DFT results

r2SCAN meta-GGA run on Y₂InGaO₆ (R3), at 12 GPa (remark: doubtful) finished: harmonic average of the effective mass of holes over crystal directions = 2.441 m₀
GGA-PBE run on TiSiC₂ (P3m1), +2.4% biaxial strain in the (0001) plane, other dimensions held finished: harmonic average of the effective mass of holes over crystal directions = 0.436 m₀, ΔE vs. the undeformed cell = 17.79 meV atom⁻¹, direction-averaged in-plane stress σ_ip (positive for tension) = 9.671 GPa
DFT-LDA run on AlPN₂, two-dimensional crystal, +1.6% biaxial strain in its plane (remark: doubtful) finished: harmonic average of the effective mass of holes over crystal directions = 1.442 m₀
r2SCAN meta-GGA run on CsPbBr₂Cl (P4/mmm), -1.6% biaxial strain in the (100) plane finished: harmonic average of the effective mass of holes over crystal directions = 0.173 m₀, ΔE vs. the undeformed cell = 4.360 meV atom⁻¹, direction-averaged in-plane stress σ_ip (positive for tension) = -1.050 GPa
RPBE+D3 run on ZnSnBr₆, two-dimensional crystal, +1% biaxial strain in its plane (remark: doubtful: the differences between the cells may be largely numerical noise or rounding) finished: harmonic average of the effective mass of holes over crystal directions = 1.980 m₀
r2SCAN meta-GGA run on PbGe2Te3 (Immm) (remark: doubtful) finished: harmonic average of the effective mass of holes over crystal directions = 0.063 m₀
GLLB-SC run on InGaS2, sheet, -0.5% uniaxial strain along a shortest lattice vector (remark: doubtful) finished: harmonic average of the effective mass of holes over crystal directions = 3.601 m₀
GGA-PBE run on Ga₄AlP₅ (Imm2), -1% biaxial strain in the (010) plane finished: harmonic average of the effective mass of holes over crystal directions = 0.238 m₀, ΔE vs. the undeformed cell = 2.391 meV atom⁻¹, direction-averaged in-plane stress σ_ip (positive for tension) = -1.757 GPa
GGA-PBE run on Zn₂CdGa₂GeO₈ (Cm), -1% uniaxial strain along [010] (remark: doubtful) finished: harmonic average of the effective mass of holes over crystal directions = 2.258 m₀
revPBE run on LaYLu₂O₆ (Pm), +1% uniaxial strain along [100] finished: harmonic average of the effective mass of holes over crystal directions = 1.099 m₀
DFT-LDA run on Ge₂Sc₂Te₅ (P3̄m1) finished: harmonic average of the effective mass of holes over crystal directions = 0.521 m₀
GGA-PBE run on ScGaMgO₄ (R3m), +3% biaxial strain in the (10-10) plane (remark: doubtful) finished: harmonic average of the effective mass of holes over crystal directions = 1.494 m₀
r2SCAN meta-GGA run on MgZnO₂ (R3m) finished: harmonic average of the effective mass of holes over crystal directions = 0.930 m₀
GGA-PBEsol run on La2ZnSnO6 (R-3) (remark: doubtful) finished: harmonic average of the effective mass of holes over crystal directions = 1.142 m₀
GGA-PBE run on KLaTi₂O₆ (Amm2), +2.4% shear strain between [001] and [100] (remark: doubtful) finished: harmonic average of the effective mass of holes over crystal directions = 1.293 m₀
PBE+D3(BJ) run on CsRbSn₂Br₆ (P4/mmm) finished: harmonic average of the effective mass of holes over crystal directions = 0.070 m₀